Computed values

| crystal | space group | system | theory | remark | result |
|---|---|---|---|---|---|
| orthorhombic iridium monosilicide | Pnma | one S atom captured by the Si monovacancy, S coordinated by 6 Ir and 2 Si | r²SCAN | - | shortest S-Ir distance 2.38 Å; shortest S-Si distance 2.80 Å; distance of S from the nearest ideal Si site (a vacated one) 0.07 Å |
| amorphous In-Ga-Zn oxide (In:Ga:Zn = 3:2:1) | - | O atom (bonded to 2 In and 1 Zn; 2.81 Å from the defect) at an O vacancy with one H 3.5 Å away (charge -1; as H on metal; the missing O was bonded to 1 Ga and 3 Zn; the metals nearest to the vacant site are Zn at 1.5 Å, Ga at 1.7 Å, Zn at 2.0 Å, In at 3.3 Å and Ga at 3.5 Å) | r²SCAN | not checked against measurements; a learned potential made the glass; metals trap two of the electrons, and in HSE06 such forms are almost never as stable as charge +1; without the cell's charged background, about 0.2 eV higher per unit of positive charge; with the core hole its sign may differ | initial-state O 1s binding-energy shift (relative to its element's mean in the defect-free film) -0.54 eV; initial-state O 1s binding-energy shift (relative to the same atom without the defect) 0.27 eV |
| inward diffusion of N at the Si-terminated tetragonal MoSi2(112) surface | - | the most weakly bound atom of an adsorbed layer of 4.8 N atoms/nm² (4 per cell), with the others left on the surface, from its most stable site up to 2.15 Å deep to that 2.15 to 4.3 Å deep | r2SCAN+rVV10 on rescaled rev-vdW-DF2 geometries | not checked against measurements; not the effective barrier, as the route passes a lower minimum that would trap the atom | energy of the saddle point relative to the starting site (without zero-point energy) 1.92 eV |
| Co_5 on clean rutile TiO₂(110) | - | lowest-energy structure found, unreacted with the surface | rev-vdW-DF2 | the same calculation in r2SCAN+rVV10 missed its lab check; an atom lies within the surface; includes the cost of raising sunken adatoms to the surface; another search's cluster is lower in this method; depends on the slab's thickness | binding energy per atom against isolated adatoms (positive if bound) 0.24 eV; energy to detach one atom as an isolated adatom 0.91 eV |
| rutile magnesium fluoride | P4₂/mnm | C_Mg | DD-RSH-CAM | - | emission width at 300 K (hole capture at charge +1) 1.54 eV |
| N vacancy near the interface of SiO2 on Si3N4 (model 2) | - | 3-coordinated site (all Si) in amorphous Si₃N₄, 2.2 Å away from interface 2 | HISS | one site in one model; a metastable level in HSE06; the glass itself may hold the carrier; not converged with the cell's size; the same calculation in HSE06 missed its lab check | transition level above valence band of amorphous Si3N4 (+2/+1) 0.75 eV |
| monoclinic hafnium oxide | P2₁/c | W_Hf–V_O pair, -2 charge state, total spin 1, O site with 3 bonds to Hf averaging 2.08 Å, approximate point group C1 | HSE | the ground state is unsure | net spin on all the Hf atoms 0.23 electrons; net spin on all the O atoms 0.46 electrons; net spin on all the W atoms 1.30 electrons |
| SiO2 on the polar faces of 4H-SiC | - | Si atom (bonded to 3 O at 1.64 to 1.66 Å and 1 Si at 2.59 Å; 1.9 Å from the defect's centre; 2.1 Å into the amorphous SiO2 from the interface at the Si face (0001) of 4H-SiC) at an O vacancy with added F (charge -1; 0.8 Å into the amorphous SiO2 from the interface at the Si face (0001) of 4H-SiC) in a stack | PBEsol ΔSCF on HSE06 geometries | atoms' shifts narrowly missed their lab check; one small model of the interface; the passivant doesn't stay bonded at the defect; the frozen core made Si's shifts 12% too large in test molecules | core-level Si 2p binding-energy shift (relative to the same atom without the defect) -1.22 eV; initial-state part of the Si 2p shift (relative to the same atom without the defect) -0.45 eV; final-state (screening) part of the Si 2p shift (relative to the same atom without the defect) -0.77 eV |
| reaction Rh(MeCp)(chd)* → Rh(cyclo[CH2CHCHCHCHCH])(MeCp)* + H* on Rh(111) precovered with 7.6 CO per nm² | - | 1.57 nm² cell, chd: 1,3-cyclohexadiene | r2SCAN+rVV10//rev-vdW-DF2 | the same calculation in rev-vdW-DF2 missed its lab check on clean surfaces' barriers; the barrier may be too high, as the path starts above the reactants' lowest state; the slab's lower magnetic state isn't used | activation barrier from the adsorbed reactant 0.99 eV; energy of the transition state less that on the clean surface, both relative to the gas -0.67 eV |
| tetragonal germanium dioxide | - | Ru_Ge, charge +1, spin 3/2, about D2h symmetry, nucleus: O with 2 Ge at 1.90 to 1.95 Å and 1 Ru at 1.91 Å, 1.91 Å from the atom with the most spin, mean of 4 alike | HSE | - | principal ¹⁷O hyperfine value (smallest in size) -0.20 MHz; principal ¹⁷O hyperfine value (middle in size) 5.32 MHz; principal ¹⁷O hyperfine value (largest in size) -16.4 MHz; core-polarization part of the isotropic ¹⁷O hyperfine coupling 6.04 MHz |
| B1 CaO with 1 substitutional Be on the Ca sublattice per 16-formula-unit supercell | - | R3m phase, no external stress, a ≤ b ≤ c in pseudocubic notation | r2SCAN+rVV10 | not checked against measurements; includes local shifts around the defects | mean polar displacement of Ca along a 0.031 Å; mean polar displacement of Ca along b 0.031 Å; mean polar displacement of Ca along c 0.031 Å; ionic polarization from formal charges 13.8 μC/cm² |
| diamond-cubic Ge | Fd-3m | In on Ge's site next to S on Ge's site, at the measured lattice, charge 0, spin 1/2, about C3v symmetry, nucleus: Ge with 4 Ge at 2.45 Å, 7.93 Å from the atom with the most spin, mean of 6 alike | DD-PBE0 on HSE06 geometries | the cell is far too small for this state; sensitive to the k-mesh | net spin on the atom (in its Voronoi cell) 0.009 electrons |
| shorted Pt(111)/w-Al₀.₆₇Sc₀.₃₃N(0001)/Pd(111) stack, listed bottom/film/top | - | 8 cation planes thick, ordered alloy with zigzag chains of the rarer cation, fcc Pt and fcc Pd strained to fit the film, abrupt single-domain model, polarized away from the top interface, at the interface that the polarization points away from | r2SCAN+rVV10 | not checked against measurements | areal density of contacts from the film's N to the electrode's Pd 10.9 per nm²; shortest length of contacts from the film's N to the electrode's Pd 2.07 Å; mean length of contacts from the film's N to the electrode's Pd 2.11 Å; areal density of contacts from the film's Sc to the electrode's Pd 14.5 per nm²; shortest length of contacts from the film's Sc to the electrode's Pd 2.65 Å; mean length of contacts from the film's Sc to the electrode's Pd 3.34 Å |
| a-InGaZnO (In:Ga:Zn = 3:1:1) | - | Ga atom (bonded to 4 O; 3.70 Å from the defect) at interstitial H (charge -1; as H on metal; nearest metals Zn at 1.6 Å, In at 2.3 Å, In at 2.6 Å, Zn at 3.7 Å and Ga at 3.7 Å) | r²SCAN | such values missed their lab check; a learned potential made the glass; usually not the lowest form at this charge; includes a lasting rearrangement of the glass | quadrupole coupling C_Q of ⁷¹Ga -8.6 MHz; field-gradient asymmetry η 0.67 |
| initially clean NiSi(010) (Pnma setting, b the shortest axis) after adsorption of 10.6 N/nm² | - | reaction N(g) → N(surface), surface area of 1.13 nm² per cell | r2SCAN+rVV10 | not checked against measurements; a rebuilt layer, which a real surface needn't reach; the starting surface has a lower form | mean reaction energy (from zero up to this coverage) -5.78 eV |
| a-InGaZnO (In:Ga:Zn = 1:4:1) | - | Zn atom (bonded to 3 O and 1 H; to 4 O without the defect; 1.84 Å from the defect) at an O vacancy holding one H (charge +1; as H on metal; the missing O was bonded to 1 In, 1 Ga and 1 Zn; nearest metals Ga at 2.1 Å, Zn at 2.1 Å, In at 2.7 Å, Ga at 2.7 Å and Zn at 3.1 Å) | r²SCAN | not checked against measurements; a learned potential made the glass; without the cell's charged background, about 0.2 eV higher per unit of positive charge; with the core hole its sign may differ | initial-state Zn 1s binding-energy shift (relative to its element's mean in the defect-free film) 0.33 eV; initial-state Zn 1s binding-energy shift (relative to the same atom without the defect) -0.17 eV |
| hafnon (hafnium silicate) | - | Co_Hf, charge 0, spin 5/2, about Cs symmetry, nucleus: O with 1 Si at 1.62 Å, 1 Co at 2.10 Å and 1 Hf at 2.10 Å, 2.1 Å from the atom with the most spin, mean of 2 alike | HSE | - | principal ¹⁷O hyperfine value (smallest in size) -5.59 MHz; principal ¹⁷O hyperfine value (middle in size) -6.32 MHz; principal ¹⁷O hyperfine value (largest in size) -20.5 MHz; core-polarization part of the isotropic ¹⁷O hyperfine coupling 3.68 MHz |
| GaN:Be,Ge (16.7 and 16.7 cat%, respectively), layered hexagonal structure with the layers fixed flat | - | unstressed, disorder represented by a single Ga₃₂Be₈Ge₈N₄₈ quasirandom cell | r2SCAN+rVV10 | - | mean Bader charge of Ga 1.70 e; mean Bader charge of Be 1.74 e; mean Bader charge of Ge 2.09 e; mean Bader charge of N -1.77 e |
| zinc-blende gallium antimonide | F4̄3m | Cu_Ga, charge-state-specific ground-state geometry | HSE | not checked against measurements | change in formation energy at a hydrostatic volume change of -1.5% (charge -1, Fermi level at the valence band top) -42 meV; change in formation energy at a hydrostatic volume change of +1.5% (charge -1, Fermi level at the valence band top) 38 meV; change in formation energy at -2% biaxial strain in the (001) plane in the most favourable orientation (charge -1, Fermi level at the valence band top) -223 meV; change in formation energy at +2% biaxial strain in the (001) plane in the most favourable orientation (charge -1, Fermi level at the valence band top) -180 meV; change in formation energy at -1% strain under uniaxial stress along [110] in the most favourable orientation (charge -1, Fermi level at the valence band top) -127 meV; change in formation energy at +1% strain under uniaxial stress along [110] in the most favourable orientation (charge -1, Fermi level at the valence band top) -42 meV |
| fluorinated monoclinic ZrO2(-111), with 18.0 F per nm² | - | reaction Zr* + 4 F* + 4 SiH4(g) → Zr vacancy + ZrH4(g) + 4 SiH3F(g) at a top Zr atom (originally bonded to 6 F; already out on the surface, 6.4 Å from its lattice site), in a rebuilt form of the surface, 1.33 nm² cell | rev-vdW-DF2//r2SCAN+rVV10 | r2SCAN+rVV10 missed its lab check on which materials etch; the surface has many rebuilt forms, and lower ones may exist; the surface is metastable, as it has a lower form | overall reaction energy per atom removed 7.17 eV |
| a shorted capacitor of wurtzite Zn0.67Mg0.33O (0001) between B-ended ZrB2(0001) electrodes | - | 8 cation planes thick, ordered alloy with zigzag chains of the rarer cation, AlB2-type ZrB2 strained to fit the film, abrupt single-domain model | r2SCAN+rVV10 | not checked against measurements | out-of-plane strain in the film's middle (relative to the bulk at the same in-plane lattice) 0.9 %; mean out-of-plane polar cation-anion offset in the bulk 0.61 Å |
| Mo atom dissolved interstitially in amorphous TaC | - | atom relaxed after insertion at the largest voids, unweighted mean over sites | r²SCAN | not checked against measurements; a learned potential made the glass; an estimate, as the glass settled further at some sites; the glass settled further at some sites | solution energy (against bulk Mo) -0.24 eV |
| bare h-La₂O₃(0001) | - | C atom (bonded to 3 H and N; one of 6 alike) of intact adsorbed HfCp(NMe2)3, adsorption density 0.83 nm⁻² | r2SCAN ΔSCF on r2SCAN+rVV10 geometries | not checked against measurements | initial-state part of the C 1s shift (relative to C bonded to 3 H and N in gaseous HfCp(NMe2)3) 0.44 eV |
| amorphous In-Ga oxide (In:Ga = 1:2) | - | In atom (bonded to 6 O at 2.06 to 2.38 Å), defect-free, quenched sample 6 | r²SCAN | such values missed their lab check, which had only other elements; a learned potential made the glass | quadrupole coupling C_Q of ¹¹⁵In -316 MHz; field-gradient asymmetry η 0.30 |